Relaxed structures from a DFT study of these cases:
- a 2-atom Nb cluster on bare ZrN(100)
- a single Nb adatom on bare ZrN(100)
- a 3-atom Nb cluster on bare ZrN(100)
- a 4-atom Nb cluster on bare ZrN(100)
- a 5-atom Nb cluster on bare ZrN(100)
- a 6-atom Nb cluster on bare ZrN(100)

They can include metastable forms and reference structures, such as a clean host or a free molecule. Learned potentials proposed many of the starting structures, and made any amorphous part.

A slab (N52NbZr52), relaxed in r2SCAN+rVV10 with the first 52 atoms held:
105
Lattice="11.6696 0 0 0 11.6696 0 0 0 25.4" pbc="T T F"
N 0 0 2
Zr 2.244 0.449 2
N 4.488 0.898 2
Zr 6.732 1.346 2
N 8.977 1.795 2
Zr 11.221 2.244 2
N 1.795 2.693 2
Zr 4.04 3.142 2
N 6.284 3.591 2
Zr 8.528 4.04 2
N 10.772 4.488 2
Zr 1.346 4.937 2
N 3.591 5.386 2
Zr 5.835 5.835 2
N 8.079 6.284 2
Zr 10.323 6.732 2
N 0.898 7.181 2
Zr 3.142 7.63 2
N 5.386 8.079 2
Zr 7.63 8.528 2
N 9.874 8.977 2
Zr 0.449 9.425 2
N 2.693 9.874 2
Zr 4.937 10.323 2
N 7.181 10.772 2
Zr 9.425 11.221 2
Zr 0 0 4.289
N 2.244 0.449 4.289
Zr 4.488 0.898 4.289
N 6.732 1.346 4.289
Zr 8.977 1.795 4.289
N 11.221 2.244 4.289
Zr 1.795 2.693 4.289
N 4.04 3.142 4.289
Zr 6.284 3.591 4.289
N 8.528 4.04 4.289
Zr 10.772 4.488 4.289
N 1.346 4.937 4.289
Zr 3.591 5.386 4.289
N 5.835 5.835 4.289
Zr 8.079 6.284 4.289
N 10.323 6.732 4.289
Zr 0.898 7.181 4.289
N 3.142 7.63 4.289
Zr 5.386 8.079 4.289
N 7.63 8.528 4.289
Zr 9.874 8.977 4.289
N 0.449 9.425 4.289
Zr 2.693 9.874 4.289
N 4.937 10.323 4.289
Zr 7.181 10.772 4.289
N 9.425 11.221 4.289
Zr 2.25 0.434 6.58
N 4.492 0.895 6.616
Zr 6.733 1.348 6.575
N 8.977 1.795 6.59
Zr 11.22 2.243 6.575
N 1.792 2.695 6.616
Zr 4.033 3.156 6.58
N 6.283 3.6 6.61
Zr 8.529 4.039 6.575
N 10.781 4.489 6.61
Zr 1.359 4.956 6.568
N 3.592 5.384 6.632
Zr 5.816 5.848 6.569
N 8.076 6.28 6.616
Zr 10.337 6.739 6.58
N 0.895 7.18 6.632
N 5.388 8.08 6.632
Zr 7.616 8.522 6.58
N 9.877 8.98 6.616
Zr 0.468 9.413 6.568
N 2.692 9.877 6.632
Zr 4.925 10.304 6.568
N 7.172 10.772 6.61
Zr 9.424 11.221 6.575
N 0 11.66 6.61
Zr 3.142 7.63 6.657
Zr 11.647 0.013 8.772
Zr 4.499 0.909 8.776
Zr 8.977 1.795 8.766
Zr 1.785 2.682 8.776
Zr 6.306 3.577 8.772
Zr 10.758 4.465 8.771
N 1.317 4.888 8.832
N 5.882 5.806 8.836
Zr 8.09 6.273 8.776
N 3.142 7.63 8.775
Zr 9.864 8.987 8.776
N 0.401 9.454 8.836
N 4.967 10.372 8.832
Zr 7.195 10.795 8.771
N 2.246 0.452 8.928
N 6.726 1.341 8.927
N 11.227 2.25 8.927
N 4.038 3.139 8.928
N 8.522 4.046 8.927
Zr 3.595 5.372 8.912
N 10.32 6.733 8.928
Zr 0.884 7.176 8.912
Zr 5.4 8.084 8.912
N 7.633 8.527 8.928
Zr 2.689 9.888 8.912
N 9.431 11.214 8.927
Nb 3.142 7.63 10.746

A slab (N52NbZr52), relaxed in RPBE with the first 52 atoms held:
105
Lattice="11.6696 0 0 0 11.6696 0 0 0 25.4" pbc="T T F"
N 0 0 2
Zr 2.244 0.449 2
N 4.488 0.898 2
Zr 6.732 1.346 2
N 8.977 1.795 2
Zr 11.221 2.244 2
N 1.795 2.693 2
Zr 4.04 3.142 2
N 6.284 3.591 2
Zr 8.528 4.04 2
N 10.772 4.488 2
Zr 1.346 4.937 2
N 3.591 5.386 2
Zr 5.835 5.835 2
N 8.079 6.284 2
Zr 10.323 6.732 2
N 0.898 7.181 2
Zr 3.142 7.63 2
N 5.386 8.079 2
Zr 7.63 8.528 2
N 9.874 8.977 2
Zr 0.449 9.425 2
N 2.693 9.874 2
Zr 4.937 10.323 2
N 7.181 10.772 2
Zr 9.425 11.221 2
Zr 0 0 4.289
N 2.244 0.449 4.289
Zr 4.488 0.898 4.289
N 6.732 1.346 4.289
Zr 8.977 1.795 4.289
N 11.221 2.244 4.289
Zr 1.795 2.693 4.289
N 4.04 3.142 4.289
Zr 6.284 3.591 4.289
N 8.528 4.04 4.289
Zr 10.772 4.488 4.289
N 1.346 4.937 4.289
Zr 3.591 5.386 4.289
N 5.835 5.835 4.289
Zr 8.079 6.284 4.289
N 10.323 6.732 4.289
Zr 0.898 7.181 4.289
N 3.142 7.63 4.289
Zr 5.386 8.079 4.289
N 7.63 8.528 4.289
Zr 9.874 8.977 4.289
N 0.449 9.425 4.289
Zr 2.693 9.874 4.289
N 4.937 10.323 4.289
Zr 7.181 10.772 4.289
N 9.425 11.221 4.289
Zr 2.249 0.436 6.62
N 4.491 0.896 6.642
Zr 6.733 1.348 6.613
N 8.977 1.795 6.622
Zr 11.22 2.243 6.613
N 1.793 2.694 6.642
Zr 4.035 3.155 6.62
N 6.284 3.598 6.638
Zr 8.529 4.039 6.613
N 10.78 4.488 6.638
Zr 1.357 4.952 6.61
Zr 5.82 5.845 6.611
N 8.078 6.281 6.642
Zr 10.336 6.737 6.62
Zr 7.617 8.523 6.62
N 9.876 8.979 6.642
Zr 0.464 9.415 6.61
Zr 4.927 10.308 6.61
N 7.174 10.772 6.638
Zr 9.424 11.221 6.613
N 0 11.662 6.638
N 3.592 5.385 6.66
N 0.897 7.18 6.66
Zr 3.142 7.63 6.702
N 5.387 8.08 6.66
N 2.692 9.875 6.66
Zr 11.648 0.012 8.827
Zr 4.499 0.91 8.83
Zr 8.977 1.795 8.824
Zr 1.784 2.681 8.83
Zr 6.305 3.579 8.827
Zr 10.76 4.467 8.827
Zr 8.091 6.273 8.83
Zr 9.863 8.988 8.83
Zr 7.193 10.794 8.827
N 1.318 4.891 8.921
N 5.881 5.806 8.921
N 3.142 7.63 8.851
N 0.403 9.454 8.921
N 4.966 10.369 8.921
N 2.244 0.454 9.015
N 6.73 1.342 9.005
N 11.223 2.248 9.005
N 4.04 3.137 9.015
N 8.524 4.042 9.005
Zr 3.599 5.356 8.96
N 10.318 6.732 9.015
Zr 0.868 7.173 8.96
Zr 5.416 8.087 8.96
N 7.635 8.528 9.015
Zr 2.685 9.904 8.96
N 9.43 11.219 9.005
Nb 3.142 7.63 10.816

A slab (N52NbZr52), relaxed in PBEsol with the first 52 atoms held:
105
Lattice="11.6696 0 0 0 11.6696 0 0 0 25.4" pbc="T T F"
N 0 0 2
Zr 2.244 0.449 2
N 4.488 0.898 2
Zr 6.732 1.346 2
N 8.977 1.795 2
Zr 11.221 2.244 2
N 1.795 2.693 2
Zr 4.04 3.142 2
N 6.284 3.591 2
Zr 8.528 4.04 2
N 10.772 4.488 2
Zr 1.346 4.937 2
N 3.591 5.386 2
Zr 5.835 5.835 2
N 8.079 6.284 2
Zr 10.323 6.732 2
N 0.898 7.181 2
Zr 3.142 7.63 2
N 5.386 8.079 2
Zr 7.63 8.528 2
N 9.874 8.977 2
Zr 0.449 9.425 2
N 2.693 9.874 2
Zr 4.937 10.323 2
N 7.181 10.772 2
Zr 9.425 11.221 2
Zr 0 0 4.289
N 2.244 0.449 4.289
Zr 4.488 0.898 4.289
N 6.732 1.346 4.289
Zr 8.977 1.795 4.289
N 11.221 2.244 4.289
Zr 1.795 2.693 4.289
N 4.04 3.142 4.289
Zr 6.284 3.591 4.289
N 8.528 4.04 4.289
Zr 10.772 4.488 4.289
N 1.346 4.937 4.289
Zr 3.591 5.386 4.289
N 5.835 5.835 4.289
Zr 8.079 6.284 4.289
N 10.323 6.732 4.289
Zr 0.898 7.181 4.289
N 3.142 7.63 4.289
Zr 5.386 8.079 4.289
N 7.63 8.528 4.289
Zr 9.874 8.977 4.289
N 0.449 9.425 4.289
Zr 2.693 9.874 4.289
N 4.937 10.323 4.289
Zr 7.181 10.772 4.289
N 9.425 11.221 4.289
Zr 2.249 0.435 6.559
N 4.491 0.897 6.584
Zr 6.733 1.348 6.55
N 8.977 1.795 6.569
Zr 11.221 2.243 6.551
N 1.792 2.694 6.584
Zr 4.034 3.155 6.559
N 6.285 3.597 6.582
Zr 8.529 4.039 6.55
N 10.778 4.487 6.582
Zr 1.358 4.954 6.552
N 3.592 5.383 6.594
Zr 5.818 5.846 6.552
N 8.078 6.281 6.584
Zr 10.337 6.738 6.559
N 0.895 7.18 6.594
Zr 3.142 7.63 6.618
N 5.389 8.08 6.594
Zr 7.617 8.523 6.559
N 9.875 8.98 6.584
Zr 0.466 9.414 6.552
N 2.692 9.877 6.594
Zr 4.926 10.306 6.552
N 7.175 10.773 6.582
Zr 9.424 11.221 6.55
N -0.001 11.663 6.582
Zr 11.651 0.008 8.726
Zr 4.499 0.907 8.729
Zr 8.977 1.795 8.722
Zr 1.785 2.684 8.729
Zr 6.303 3.583 8.726
Zr 10.764 4.469 8.726
Zr 8.088 6.273 8.729
N 3.142 7.63 8.742
Zr 9.865 8.987 8.729
Zr 7.189 10.791 8.726
N 1.315 4.888 8.819
Zr 3.598 5.354 8.837
N 5.884 5.804 8.819
Zr 0.866 7.174 8.837
Zr 5.418 8.086 8.837
N 0.4 9.457 8.819
Zr 2.686 9.906 8.837
N 4.968 10.372 8.819
N 2.244 0.454 8.89
N 6.731 1.343 8.881
N 11.222 2.248 8.881
N 4.04 3.136 8.89
N 8.524 4.04 8.881
N 10.318 6.732 8.89
N 7.636 8.528 8.89
N 9.429 11.22 8.881
Nb 3.142 7.63 10.659

A slab (N52Nb2Zr52, net moment 0.6 μB), relaxed in r2SCAN+rVV10 with the first 52 atoms held:
106
Lattice="11.6696 0 0 0 11.6696 0 0 0 25.4" pbc="T T F"
N 0 0 2
Zr 2.244 0.449 2
N 4.488 0.898 2
Zr 6.732 1.346 2
N 8.977 1.795 2
Zr 11.221 2.244 2
N 1.795 2.693 2
Zr 4.04 3.142 2
N 6.284 3.591 2
Zr 8.528 4.04 2
N 10.772 4.488 2
Zr 1.346 4.937 2
N 3.591 5.386 2
Zr 5.835 5.835 2
N 8.079 6.284 2
Zr 10.323 6.732 2
N 0.898 7.181 2
Zr 3.142 7.63 2
N 5.386 8.079 2
Zr 7.63 8.528 2
N 9.874 8.977 2
Zr 0.449 9.425 2
N 2.693 9.874 2
Zr 4.937 10.323 2
N 7.181 10.772 2
Zr 9.425 11.221 2
Zr 0 0 4.289
N 2.244 0.449 4.289
Zr 4.488 0.898 4.289
N 6.732 1.346 4.289
Zr 8.977 1.795 4.289
N 11.221 2.244 4.289
Zr 1.795 2.693 4.289
N 4.04 3.142 4.289
Zr 6.284 3.591 4.289
N 8.528 4.04 4.289
Zr 10.772 4.488 4.289
N 1.346 4.937 4.289
Zr 3.591 5.386 4.289
N 5.835 5.835 4.289
Zr 8.079 6.284 4.289
N 10.323 6.732 4.289
Zr 0.898 7.181 4.289
N 3.142 7.63 4.289
Zr 5.386 8.079 4.289
N 7.63 8.528 4.289
Zr 9.874 8.977 4.289
N 0.449 9.425 4.289
Zr 2.693 9.874 4.289
N 4.937 10.323 4.289
Zr 7.181 10.772 4.289
N 9.425 11.221 4.289
Zr 6.733 1.347 6.587
N 1.802 2.698 6.593
Zr 4.042 3.13 6.56
N 6.29 3.594 6.614
Zr 8.548 4.028 6.573
Zr 1.338 4.929 6.56
N 3.592 5.393 6.608
Zr 5.845 5.843 6.57
N 8.083 6.272 6.603
Zr 10.322 6.706 6.576
N 0.898 7.181 6.61
Zr 3.143 7.657 6.577
N 5.382 8.09 6.603
Zr 7.62 8.52 6.57
N 9.873 8.97 6.608
Zr 0.458 9.433 6.56
Zr 4.917 10.334 6.574
N 7.174 10.769 6.614
Zr 9.424 11.233 6.56
N 11.663 11.665 6.593
Zr 2.235 0.455 6.656
N 4.485 0.901 6.652
N 8.98 1.792 6.652
Zr 11.229 2.237 6.656
N 10.78 4.474 6.652
N 2.685 9.888 6.652
N 2.208 0.474 8.839
N 11.258 2.218 8.84
Zr 6.288 3.604 8.777
Zr 3.621 5.439 8.766
Zr 8.072 6.278 8.774
Zr 0.897 7.181 8.773
Zr 5.393 8.085 8.774
Zr 9.843 8.924 8.765
Zr 7.177 10.758 8.777
Zr 4.52 0.908 8.874
N 6.732 1.347 8.946
Zr 8.946 1.785 8.874
Zr 1.879 2.808 8.852
N 4.079 3.204 8.855
N 8.534 4.038 8.885
Zr 10.772 4.509 8.873
N 1.386 4.988 8.854
N 5.848 5.843 8.921
N 10.324 6.715 8.932
N 3.141 7.647 8.932
N 7.617 8.52 8.921
N 0.409 9.375 8.852
Zr 2.692 9.855 8.876
N 4.931 10.325 8.885
N 9.386 11.159 8.854
Zr 11.587 11.555 8.855
Nb 1.864 0.7 10.886
Nb 11.603 1.987 10.887

A slab (N52Nb2Zr52), relaxed in RPBE with the first 52 atoms held:
106
Lattice="11.6696 0 0 0 11.6696 0 0 0 25.4" pbc="T T F"
N 0 0 2
Zr 2.244 0.449 2
N 4.488 0.898 2
Zr 6.732 1.346 2
N 8.977 1.795 2
Zr 11.221 2.244 2
N 1.795 2.693 2
Zr 4.04 3.142 2
N 6.284 3.591 2
Zr 8.528 4.04 2
N 10.772 4.488 2
Zr 1.346 4.937 2
N 3.591 5.386 2
Zr 5.835 5.835 2
N 8.079 6.284 2
Zr 10.323 6.732 2
N 0.898 7.181 2
Zr 3.142 7.63 2
N 5.386 8.079 2
Zr 7.63 8.528 2
N 9.874 8.977 2
Zr 0.449 9.425 2
N 2.693 9.874 2
Zr 4.937 10.323 2
N 7.181 10.772 2
Zr 9.425 11.221 2
Zr 0 0 4.289
N 2.244 0.449 4.289
Zr 4.488 0.898 4.289
N 6.732 1.346 4.289
Zr 8.977 1.795 4.289
N 11.221 2.244 4.289
Zr 1.795 2.693 4.289
N 4.04 3.142 4.289
Zr 6.284 3.591 4.289
N 8.528 4.04 4.289
Zr 10.772 4.488 4.289
N 1.346 4.937 4.289
Zr 3.591 5.386 4.289
N 5.835 5.835 4.289
Zr 8.079 6.284 4.289
N 10.323 6.732 4.289
Zr 0.898 7.181 4.289
N 3.142 7.63 4.289
Zr 5.386 8.079 4.289
N 7.63 8.528 4.289
Zr 9.874 8.977 4.289
N 0.449 9.425 4.289
Zr 2.693 9.874 4.289
N 4.937 10.323 4.289
Zr 7.181 10.772 4.289
N 9.425 11.221 4.289
Zr 6.733 1.347 6.626
N 1.801 2.696 6.63
Zr 4.041 3.132 6.6
N 6.289 3.593 6.64
Zr 8.546 4.029 6.615
Zr 1.339 4.93 6.601
N 3.593 5.393 6.635
Zr 5.845 5.841 6.608
N 8.083 6.275 6.631
Zr 10.322 6.709 6.615
N 0.898 7.181 6.637
Zr 3.143 7.654 6.616
N 5.382 8.088 6.631
Zr 7.62 8.521 6.608
N 9.872 8.97 6.635
Zr 0.456 9.432 6.601
Zr 4.919 10.333 6.615
N 7.176 10.77 6.64
Zr 9.425 11.231 6.6
N 11.664 11.666 6.63
Zr 2.235 0.455 6.7
N 4.485 0.902 6.678
N 8.98 1.791 6.678
Zr 11.23 2.238 6.7
N 10.779 4.476 6.678
N 2.686 9.887 6.678
Zr 6.287 3.605 8.831
Zr 3.62 5.436 8.819
Zr 8.072 6.278 8.83
Zr 0.898 7.181 8.827
Zr 5.393 8.084 8.83
Zr 9.844 8.926 8.819
Zr 7.177 10.758 8.831
N 2.21 0.473 8.925
Zr 4.527 0.906 8.92
Zr 8.939 1.787 8.92
N 11.255 2.22 8.925
Zr 1.878 2.807 8.916
N 4.078 3.199 8.94
Zr 10.768 4.515 8.92
N 1.383 4.985 8.94
N 0.412 9.378 8.939
Zr 2.697 9.848 8.92
N 9.387 11.164 8.94
Zr 11.587 11.556 8.916
N 6.732 1.347 9.033
N 8.532 4.04 8.975
N 5.846 5.843 8.999
N 10.322 6.719 9.015
N 3.143 7.644 9.015
N 7.619 8.52 8.999
N 4.933 10.323 8.975
Nb 1.865 0.7 10.987
Nb 11.598 1.992 10.986

A slab (N52Nb2Zr52), relaxed in PBEsol with the first 52 atoms held:
106
Lattice="11.6696 0 0 0 11.6696 0 0 0 25.4" pbc="T T F"
N 0 0 2
Zr 2.244 0.449 2
N 4.488 0.898 2
Zr 6.732 1.346 2
N 8.977 1.795 2
Zr 11.221 2.244 2
N 1.795 2.693 2
Zr 4.04 3.142 2
N 6.284 3.591 2
Zr 8.528 4.04 2
N 10.772 4.488 2
Zr 1.346 4.937 2
N 3.591 5.386 2
Zr 5.835 5.835 2
N 8.079 6.284 2
Zr 10.323 6.732 2
N 0.898 7.181 2
Zr 3.142 7.63 2
N 5.386 8.079 2
Zr 7.63 8.528 2
N 9.874 8.977 2
Zr 0.449 9.425 2
N 2.693 9.874 2
Zr 4.937 10.323 2
N 7.181 10.772 2
Zr 9.425 11.221 2
Zr 0 0 4.289
N 2.244 0.449 4.289
Zr 4.488 0.898 4.289
N 6.732 1.346 4.289
Zr 8.977 1.795 4.289
N 11.221 2.244 4.289
Zr 1.795 2.693 4.289
N 4.04 3.142 4.289
Zr 6.284 3.591 4.289
N 8.528 4.04 4.289
Zr 10.772 4.488 4.289
N 1.346 4.937 4.289
Zr 3.591 5.386 4.289
N 5.835 5.835 4.289
Zr 8.079 6.284 4.289
N 10.323 6.732 4.289
Zr 0.898 7.181 4.289
N 3.142 7.63 4.289
Zr 5.386 8.079 4.289
N 7.63 8.528 4.289
Zr 9.874 8.977 4.289
N 0.449 9.425 4.289
Zr 2.693 9.874 4.289
N 4.937 10.323 4.289
Zr 7.181 10.772 4.289
N 9.425 11.221 4.289
Zr 4.042 3.132 6.54
Zr 1.339 4.93 6.541
Zr 5.846 5.842 6.546
Zr 7.619 8.521 6.546
Zr 0.456 9.432 6.541
Zr 9.423 11.231 6.54
Zr 2.234 0.456 6.626
N 4.487 0.901 6.615
Zr 6.733 1.347 6.561
N 8.978 1.792 6.615
Zr 11.231 2.237 6.626
N 1.803 2.699 6.566
N 6.291 3.594 6.583
Zr 8.548 4.029 6.553
N 10.78 4.478 6.615
N 3.594 5.394 6.579
N 8.083 6.275 6.575
Zr 10.322 6.708 6.552
N 0.898 7.181 6.58
Zr 3.143 7.654 6.552
N 5.382 8.088 6.575
N 9.871 8.969 6.579
N 2.686 9.885 6.615
Zr 4.917 10.333 6.553
N 7.174 10.769 6.583
N 11.662 11.663 6.566
Zr 6.288 3.604 8.729
Zr 3.62 5.436 8.72
Zr 8.073 6.277 8.727
Zr 0.898 7.181 8.727
Zr 5.392 8.086 8.727
Zr 9.845 8.927 8.72
Zr 7.177 10.758 8.729
N 2.204 0.477 8.811
Zr 4.526 0.907 8.804
Zr 8.939 1.786 8.805
N 11.261 2.216 8.811
Zr 1.882 2.813 8.795
N 4.081 3.202 8.831
Zr 10.77 4.515 8.805
N 1.385 4.988 8.831
N 0.411 9.374 8.831
Zr 2.695 9.848 8.805
N 9.384 11.161 8.83
Zr 11.583 11.55 8.795
N 6.732 1.347 8.905
N 8.534 4.038 8.861
N 5.847 5.845 8.876
N 10.322 6.717 8.89
N 3.143 7.646 8.89
N 7.618 8.518 8.876
N 4.931 10.324 8.861
Nb 1.86 0.704 10.812
Nb 11.604 1.988 10.813

A slab (N52Nb3Zr52, net moment 2.6 μB), relaxed in r2SCAN+rVV10 with the first 52 atoms held:
107
Lattice="11.6696 0 0 0 11.6696 0 0 0 25.4" pbc="T T F"
N 0 0 2
Zr 2.244 0.449 2
N 4.488 0.898 2
Zr 6.732 1.346 2
N 8.977 1.795 2
Zr 11.221 2.244 2
N 1.795 2.693 2
Zr 4.04 3.142 2
N 6.284 3.591 2
Zr 8.528 4.04 2
N 10.772 4.488 2
Zr 1.346 4.937 2
N 3.591 5.386 2
Zr 5.835 5.835 2
N 8.079 6.284 2
Zr 10.323 6.732 2
N 0.898 7.181 2
Zr 3.142 7.63 2
N 5.386 8.079 2
Zr 7.63 8.528 2
N 9.874 8.977 2
Zr 0.449 9.425 2
N 2.693 9.874 2
Zr 4.937 10.323 2
N 7.181 10.772 2
Zr 9.425 11.221 2
Zr 0 0 4.289
N 2.244 0.449 4.289
Zr 4.488 0.898 4.289
N 6.732 1.346 4.289
Zr 8.977 1.795 4.289
N 11.221 2.244 4.289
Zr 1.795 2.693 4.289
N 4.04 3.142 4.289
Zr 6.284 3.591 4.289
N 8.528 4.04 4.289
Zr 10.772 4.488 4.289
N 1.346 4.937 4.289
Zr 3.591 5.386 4.289
N 5.835 5.835 4.289
Zr 8.079 6.284 4.289
N 10.323 6.732 4.289
Zr 0.898 7.181 4.289
N 3.142 7.63 4.289
Zr 5.386 8.079 4.289
N 7.63 8.528 4.289
Zr 9.874 8.977 4.289
N 0.449 9.425 4.289
Zr 2.693 9.874 4.289
N 4.937 10.323 4.289
Zr 7.181 10.772 4.289
N 9.425 11.221 4.289
N 4.489 0.906 6.548
Zr 4.039 3.151 6.535
Zr 11.216 2.236 6.578
N 1.792 2.689 6.642
N 6.283 3.595 6.642
Zr 8.524 4.025 6.567
N 10.764 4.476 6.608
Zr 1.34 4.92 6.569
N 3.586 5.396 6.613
Zr 5.841 5.843 6.583
N 8.08 6.282 6.61
Zr 10.319 6.72 6.57
N 0.9 7.178 6.609
Zr 3.15 7.65 6.563
N 5.385 8.084 6.646
Zr 7.615 8.536 6.566
N 9.879 8.975 6.617
Zr 0.463 9.43 6.559
N 2.694 9.877 6.625
Zr 4.938 10.321 6.627
N 7.187 10.771 6.626
Zr 9.427 11.226 6.571
Zr 2.245 0.444 6.653
Zr 6.736 1.339 6.654
N 8.976 1.789 6.661
N 0.001 11.664 6.661
Zr 4.46 1.045 8.8
N 4.017 3.233 8.766
Zr 10.763 4.495 8.777
Zr 3.579 5.39 8.774
Zr 8.095 6.281 8.778
Zr 0.881 7.144 8.769
Zr 9.901 8.936 8.77
N 4.938 10.332 8.793
N 2.253 0.44 8.854
N 6.731 1.333 8.854
Zr 8.995 1.808 8.876
N 11.199 2.242 8.898
Zr 1.771 2.736 8.874
Zr 6.283 3.649 8.875
N 8.539 4.046 8.883
N 1.343 4.936 8.931
N 5.832 5.843 8.948
N 10.322 6.718 8.927
N 3.125 7.611 8.874
Zr 5.399 8.031 8.863
N 7.655 8.505 8.88
N 0.437 9.378 8.864
Zr 2.642 9.801 8.905
Zr 7.262 10.72 8.908
N 9.464 11.185 8.88
Zr 11.652 11.655 8.875
Nb 4.866 10.688 10.842
Nb 2.694 0.358 10.885
Nb 6.351 1.096 10.883

A slab (N52Nb3Zr52, net moment 1.6 μB), relaxed in RPBE with the first 52 atoms held:
107
Lattice="11.6696 0 0 0 11.6696 0 0 0 25.4" pbc="T T F"
N 0 0 2
Zr 2.244 0.449 2
N 4.488 0.898 2
Zr 6.732 1.346 2
N 8.977 1.795 2
Zr 11.221 2.244 2
N 1.795 2.693 2
Zr 4.04 3.142 2
N 6.284 3.591 2
Zr 8.528 4.04 2
N 10.772 4.488 2
Zr 1.346 4.937 2
N 3.591 5.386 2
Zr 5.835 5.835 2
N 8.079 6.284 2
Zr 10.323 6.732 2
N 0.898 7.181 2
Zr 3.142 7.63 2
N 5.386 8.079 2
Zr 7.63 8.528 2
N 9.874 8.977 2
Zr 0.449 9.425 2
N 2.693 9.874 2
Zr 4.937 10.323 2
N 7.181 10.772 2
Zr 9.425 11.221 2
Zr 0 0 4.289
N 2.244 0.449 4.289
Zr 4.488 0.898 4.289
N 6.732 1.346 4.289
Zr 8.977 1.795 4.289
N 11.221 2.244 4.289
Zr 1.795 2.693 4.289
N 4.04 3.142 4.289
Zr 6.284 3.591 4.289
N 8.528 4.04 4.289
Zr 10.772 4.488 4.289
N 1.346 4.937 4.289
Zr 3.591 5.386 4.289
N 5.835 5.835 4.289
Zr 8.079 6.284 4.289
N 10.323 6.732 4.289
Zr 0.898 7.181 4.289
N 3.142 7.63 4.289
Zr 5.386 8.079 4.289
N 7.63 8.528 4.289
Zr 9.874 8.977 4.289
N 0.449 9.425 4.289
Zr 2.693 9.874 4.289
N 4.937 10.323 4.289
Zr 7.181 10.772 4.289
N 9.425 11.221 4.289
N 4.489 0.903 6.581
Zr 11.217 2.238 6.621
Zr 4.039 3.148 6.572
Zr 8.526 4.028 6.609
N 10.766 4.479 6.631
Zr 1.339 4.923 6.608
N 3.587 5.394 6.634
Zr 5.84 5.844 6.626
N 8.081 6.282 6.633
Zr 10.32 6.721 6.608
N 0.899 7.178 6.633
Zr 3.146 7.649 6.601
Zr 7.62 8.535 6.606
N 9.879 8.974 6.639
Zr 0.462 9.427 6.602
Zr 9.427 11.223 6.614
Zr 2.247 0.442 6.701
Zr 6.735 1.337 6.702
N 8.975 1.789 6.679
N 1.793 2.689 6.668
N 6.284 3.593 6.668
N 5.385 8.085 6.666
N 2.693 9.877 6.663
Zr 4.938 10.322 6.665
N 7.186 10.77 6.662
N 0.001 11.664 6.68
N 4.019 3.231 8.844
Zr 10.763 4.492 8.83
Zr 3.579 5.391 8.821
Zr 8.097 6.278 8.831
Zr 0.882 7.144 8.823
Zr 9.901 8.936 8.824
Zr 4.463 1.037 8.852
Zr 9.011 1.815 8.91
Zr 1.77 2.74 8.917
Zr 6.283 3.653 8.918
Zr 5.402 8.015 8.891
N 4.939 10.326 8.868
Zr 11.636 11.654 8.908
N 2.256 0.441 8.952
N 6.729 1.333 8.952
N 11.206 2.242 8.994
N 8.541 4.044 8.976
N 1.343 4.937 9.013
N 5.834 5.838 9.037
N 10.323 6.718 9.004
N 3.125 7.612 8.959
N 7.654 8.503 8.965
N 0.436 9.38 8.953
Zr 2.638 9.8 8.969
Zr 7.266 10.719 8.971
N 9.46 11.186 8.97
Nb 4.872 10.662 10.934
Nb 2.748 0.379 10.987
Nb 6.294 1.092 10.985

A slab (N52Nb3Zr52, net moment 0.7 μB), relaxed in PBEsol with the first 52 atoms held:
107
Lattice="11.6696 0 0 0 11.6696 0 0 0 25.4" pbc="T T F"
N 0 0 2
Zr 2.244 0.449 2
N 4.488 0.898 2
Zr 6.732 1.346 2
N 8.977 1.795 2
Zr 11.221 2.244 2
N 1.795 2.693 2
Zr 4.04 3.142 2
N 6.284 3.591 2
Zr 8.528 4.04 2
N 10.772 4.488 2
Zr 1.346 4.937 2
N 3.591 5.386 2
Zr 5.835 5.835 2
N 8.079 6.284 2
Zr 10.323 6.732 2
N 0.898 7.181 2
Zr 3.142 7.63 2
N 5.386 8.079 2
Zr 7.63 8.528 2
N 9.874 8.977 2
Zr 0.449 9.425 2
N 2.693 9.874 2
Zr 4.937 10.323 2
N 7.181 10.772 2
Zr 9.425 11.221 2
Zr 0 0 4.289
N 2.244 0.449 4.289
Zr 4.488 0.898 4.289
N 6.732 1.346 4.289
Zr 8.977 1.795 4.289
N 11.221 2.244 4.289
Zr 1.795 2.693 4.289
N 4.04 3.142 4.289
Zr 6.284 3.591 4.289
N 8.528 4.04 4.289
Zr 10.772 4.488 4.289
N 1.346 4.937 4.289
Zr 3.591 5.386 4.289
N 5.835 5.835 4.289
Zr 8.079 6.284 4.289
N 10.323 6.732 4.289
Zr 0.898 7.181 4.289
N 3.142 7.63 4.289
Zr 5.386 8.079 4.289
N 7.63 8.528 4.289
Zr 9.874 8.977 4.289
N 0.449 9.425 4.289
Zr 2.693 9.874 4.289
N 4.937 10.323 4.289
Zr 7.181 10.772 4.289
N 9.425 11.221 4.289
N 4.489 0.904 6.519
Zr 4.038 3.149 6.517
Zr 8.525 4.027 6.549
Zr 1.341 4.923 6.547
Zr 10.319 6.722 6.544
Zr 3.145 7.652 6.544
Zr 7.618 8.535 6.547
Zr 0.463 9.428 6.544
Zr 2.248 0.441 6.627
Zr 6.735 1.336 6.627
N 8.977 1.79 6.611
Zr 11.219 2.239 6.56
N 1.792 2.692 6.604
N 6.284 3.596 6.604
N 10.767 4.482 6.576
N 3.587 5.396 6.577
Zr 5.839 5.844 6.561
N 8.081 6.282 6.577
N 0.897 7.176 6.578
N 5.384 8.084 6.605
N 9.879 8.973 6.582
N 2.692 9.876 6.597
Zr 4.937 10.324 6.594
N 7.187 10.768 6.597
Zr 9.425 11.223 6.555
N -0.001 11.664 6.611
Zr 4.46 1.052 8.741
Zr 10.762 4.488 8.729
Zr 3.58 5.389 8.722
Zr 8.095 6.279 8.729
Zr 0.884 7.147 8.723
Zr 9.902 8.941 8.724
N 2.26 0.437 8.847
N 6.728 1.328 8.847
Zr 9.017 1.815 8.791
Zr 1.771 2.742 8.8
N 4.018 3.236 8.758
Zr 6.283 3.655 8.801
N 3.124 7.612 8.849
Zr 5.401 8.015 8.779
N 0.433 9.377 8.843
Zr 2.633 9.798 8.845
N 4.938 10.332 8.762
Zr 7.271 10.716 8.847
Zr 11.629 11.655 8.789
N 11.206 2.242 8.879
N 8.543 4.044 8.863
N 1.341 4.938 8.885
N 5.835 5.84 8.906
N 10.323 6.716 8.876
N 7.654 8.501 8.852
N 9.463 11.186 8.859
Nb 2.761 0.37 10.818
Nb 6.286 1.079 10.816
Nb 4.869 10.677 10.771
